{"formula": "4H-silicon carbide", "sg": "P63mc", "case": "Ni_C, 4H phase, Ni displaced from the quasi-cubic C site into an interstitial-vacancy-like geometry, +2 charge state, without phonon-electron scattering, isotropic average", "xc": "PBEsol (partly with r2SCAN force constants) + T-matrix and Boltzmann transport", "remark": "the same calculation in r2SCAN missed its lab check on dopants that give free carriers; the defect's scattering is probably a little low; from a small supercell, whose images affect the defect strongly", "lattice thermal conductivity at 300 K (1e17 defects/cm³) [W/(m K)]": 422, "lattice thermal conductivity at 300 K (1e18 defects/cm³) [W/(m K)]": 395, "lattice thermal conductivity at 300 K (1e19 defects/cm³) [W/(m K)]": 282, "lattice thermal conductivity at 300 K (1e20 defects/cm³) [W/(m K)]": 126}